First-principles data

[hybrid DFT (HSE06)] Na2 Pu1 Sb1 Te4 (space group P2/m): calculated energy gap = 1.21 eV
[hybrid DFT (HSE06)] CuAlHfS4 (space group Imma): calculated energy gap = 1.08 eV
[hybrid DFT (HSE06)] SrAg2BiF8 (strontium silver bismuth fluoride) (space group P-1): calculated energy gap = 0.11 eV
[hybrid DFT (HSE06)] Bi2 Br3 Cl6 Rb3 (space group P321): calculated energy gap = 3.69 eV
[hybrid DFT (HSE06)] SrMnAgP (space group P4/nmm): calculated energy gap = 0.00 eV
[DFT (r2SCAN)] Tl3Np2TiS6 (space group C2/m): calculated energy gap = 0.28 eV
[hybrid DFT (HSE06)] NaCa2AcO4 (sodium calcium actinium oxide) (space group I4/mmm): calculated energy gap = 4.41 eV
[hybrid DFT (HSE06)] BiCuNpO6 (bismuth copper neptunium oxide) (space group P-31c): calculated energy gap = 1.56 eV